- Nb5Mo4Al (P4/mmm): DFT-r2SCAN lattice constant a 3.260 Å, lattice constant c 15.75 Å
- SrPdF6 (R-3m): optB88-vdW (remark: doubtful) hole mass (harmonic mean over directions) 4.795 m_e
- Sr2H3NO6 (P-62m), substitutional barium on the strontium site (BaSr), site fraction 1/4: r2SCAN+D4 substitution energy 0.31 eV
- Ba4Sr2AlGaO2 (I4/mmm): DFT-HSE06 energy of formation -1.15 eV/atom
- VPtSSe3 (Cm), two-dimensional crystal, 2 ML: rVV10 density of states within about 0.2 eV of the Fermi level 0.350 states/eV per atom, spin polarisation near the Fermi level 72.42 %, largest spin moment on one atom 1.049 μB
- Sc4Al3N7 (Cm), S substituting for N (site 4 of 7), 1 in 21: vdW-DF-cx (remark: doubtful: it includes the strain energy of another functional's geometry) substitution energy 2.32 eV
- ordered NaCl0.8Br0.2 (C2/m), (110) surface plane, 7.6-Å-thick slab: DFT-PBEsol surface energy 0.39 J/m2
- V4AlC2P (P-6m2), (11-20) surface plane, 5.9-Å-thick slab: DFT-r2SCAN surface energy 2.80 J/m2
- Hf3S4SeTe (Cm): rVV10 (remark: doubtful: the average over energy may be far from the value at the Fermi level itself, and can even change the other way) density of states within about 0.4 eV of the Fermi level 0.137 states/eV per atom
- TiFeSi (Pnma), neutral vacancy on the silicon sublattice (VSi), 24 atoms per supercell, pure elements as reference: SevenNet-l3i5 (machine-learned potential) defect formation energy 3.47 eV
- Ba3Se2Po (P-3m1), (10-10) surface plane, 4.1-Å-thick slab: HISS+SOC calculated band gap 1.94 eV
- Li2Cu6ZrTiTe8 (F-43m): DFT-HSE06 median energy of the optical transitions 4.819 eV
- Na2LiCoH6 (Fm-3m), (110) surface plane, 9.9-Å-thick slab: DFT-HSE06 surface energy 0.60 J/m2
- ScZr2P (Cmcm): DFT-PBEsol lowest optical phonon at the zone centre (negative if imaginary) 104.7 cm⁻¹
- W2Mo2S5Te3 (P3m1), neutral Te vacancy (site 3 of 3), 48-atom cell, from the pure elements: rVV10 defect formation energy 1.68 eV
- Cu2Ga2S3Te (C2), substitutional lead on the gallium site (PbGa), site fraction 1/8: r2SCAN+rVV10 (remark: doubtful: the moment doesn't fit the electron count, so bands are partly filled on this k-mesh) net spin moment of the cell 0.879 μB, largest spin moment on one atom 0.097 μB